First-principles data

Within r2SCAN+rVV10, K$_{2}$Ag (P-3m1, No. 164) is found to have a density of 2.00 g/cc, an atomization energy per atom of 1.47 eV per atom and a Fermi-level density of states of 0.606 per eV per atom.
Mn2Ni3Sn2 (P-4m2) was studied in DFT-r2SCAN, where its density equals 8.25 g/cc, its energy relative to the most stable decomposition products equals -6 meV per atom, its atomization energy per atom equals 4.08 eV per atom and its Fermi-level density of states equals 0.48 per eV per atom.
Within r2SCAN+rVV10, CaTe2O2F10 (P-1) is found to have a density of 4.00 g/cc, an energy relative to the most stable decomposition products of 67 meV per atom and an atomization energy per atom of 3.81 eV per atom.
Within DFT-r2SCAN, La$_{2}$ScRh$_{4}$Al (I4/mmm, No. 139) is found to have a density of 8.56 g/cc, an energy relative to the most stable decomposition products of 232 meV per atom, an atomization energy per atom of 5.41 eV per atom and a Fermi-level density of states of 0.54 per eV per atom.
Within DFT-r2SCAN, MgSc4N4 (I4/m) is found to have a density of 3.78 g/cc, an energy relative to the most stable decomposition products of 148 meV per atom, an atomization energy per atom of 5.90 eV per atom and a Fermi-level density of states of 0.09 per eV per atom.
Hg$_{3}$Bi$_{2}$Sb$_{2}$ (R3m, No. 160) was studied in r2SCAN+D4, where its density equals 9.84 g/cc, its energy relative to the most stable decomposition products equals 35 meV per atom and its Fermi-level density of states equals 0.27 per eV per atom.
Within DFT-r2SCAN, Cr2SnF7 (P2) is found to have a density of 4.38 g/cc, an energy relative to the most stable decomposition products of 75 meV per atom, an atomization energy per atom of 4.41 eV per atom and a Fermi-level density of states of 0.19 per eV per atom.
Within vdW-DF3-opt2, PdW$_{18}$S$_{35}$ (P3m1, No. 156) is found to have a density of 7.87 g/cc and an energy relative to the most stable decomposition products of 24 meV per atom.
Within DFT-r2SCAN, VB (vanadium monoboride) (Pnma, No. 62) (no spin) is found to have a density of 5.70 g/cc, an atomization energy per atom of 6.34 eV per atom and a Fermi-level density of states of 0.239 per eV per atom. In the lab, VB (CrB type, Cmcm) shows a density of 5.44 g/cm³ (pycnometry).
Ca$_{4}$La$_{6}$IrPd$_{39}$Al$_{10}$ (Pmm2, No. 25) was studied in DFT-r2SCAN, where its density equals 9.27 g/cc, its energy relative to the most stable decomposition products equals 23 meV per atom, its atomization energy per atom equals 4.74 eV per atom and its Fermi-level density of states equals 0.27 per eV per atom.
Ta$_{2}$O$_{5}$ (tantalum(V) oxide) (Pnma, No. 62) was studied in DFT-r2SCAN, where its density equals 8.67 g/cc, its energy relative to the most stable decomposition products equals 6 meV per atom and its atomization energy per atom equals 7.39 eV per atom. When Ta2O5 (phase not stated) is measured, the density is 7.8 g/cm³ and the cohesive energy is 7.16 eV per atom (atomization enthalpy at 298 K, from measured heats, thermochemical cycle).
Within DFT-r2SCAN, YAgGe$_{2}$Se$_{4}$ (Fmm2, No. 42) is found to have a density of 5.75 g/cc, an energy relative to the most stable decomposition products of 68 meV per atom and an atomization energy per atom of 3.88 eV per atom.